compound  symmetry  case  lab value  theory  remark  formation energy per atom [eV atom⁻¹]
NbGa₃  I4/mmm  -  -  PBE  doubtful: it includes the strain energy of another functional's geometry  -0.28
TaN  P6̄2m  -  TaN (hexagonal): formation enthalpy -251 kJ/mol (298 K)  AM05  doubtful: it includes the strain energy of another functional's geometry  -1.46
NbWTe₄  Cm  2D slab, 1 layer  -  PET-OMAD-S (machine-learned potential)  doubtful: it includes the strain energy of another functional's geometry  -0.25
Pb₃CdSn₂Te₄Se₂  Cmmm  -  -  PET-OMat-S (machine-learned potential)  -  -0.37
ScCu₂InO₄  P3̄m1  -  -  WC  doubtful: it includes the strain energy of another functional's geometry  -1.79
SnGeTe₂Se₂  -  2D slab  -  MS2  doubtful: it includes the strain energy of another functional's geometry  -0.08
Sn₂GeSiO₈  Imm2  -  -  r²SCAN+D3(BJ)  doubtful: it includes the strain energy of another functional's geometry  -2.10
Pb₃S₂Se  C2/m  -  -  PET-MAD-S 1.6 (machine-learned potential)  -  -0.70
orthorhombic ZnSiN₂  Pna2₁  -  -  PBE  -  -0.78
ZrSn₂Se₆  -  2D slab  -  rSCAN  doubtful: it includes the strain energy of another functional's geometry  -0.76
TiSnSe₄  C2/m  2D slab, 1 layer  -  LDA  -  -0.65
Ca6Ag6SbAsP4  P-6  -  -  WC  doubtful: it includes the strain energy of another functional's geometry  -0.82
CdTeMoO6  P-421m  -  -  r²SCAN+rVV10  -  -1.73
WZ InP  -  -  InP (F-43m): formation enthalpy -88.7 kJ/mol (298 K)  LDA  -  -0.20
cubic AlN  F4̄3m  -  AlN (hexagonal, P63mc): formation enthalpy -1.651 eV/atom  PBEsol+D3(BJ)  doubtful: it includes the strain energy of another functional's geometry  -1.48
MgZnO₂  Ama2  -  -  MACE-MPA-0 (machine-learned potential)  -  -2.15
MgReN₂  P6₃/mmc  -  -  MACE-MPA-0 (machine-learned potential)  -  -0.36
Nb₅VSn₂  P4̄m2  -  -  PBE  -  -0.14
TiTaNbAl9  Cm  -  -  LDA  -  -0.40
double perovskite Sr₂LiReO₆  Fm3̄m  -  -  PBE  -  -2.33
Pb3Sn2GeP6  P31m  -  -  r²SCAN  doubtful: it includes the strain energy of another functional's geometry  0.04
SnGe₃O₄  I4mm  -  -  SevenNet-l3i5 (machine-learned potential)  doubtful: it includes the strain energy of another functional's geometry  -1.10
In2SeS  P3m1  -  -  LDA  doubtful: it includes the strain energy of another functional's geometry  -0.52
Sc₂InAlN₄  Cm  -  -  optB88-vdW  doubtful: it includes the strain energy of another functional's geometry  -1.32